* Ba3SrCu4O8 (Cm), +3% biaxial strain in the (010) plane, other dimensions held: PBEsol (remark: doubtful) energy relative to the unstrained cell 16.26 meV/atom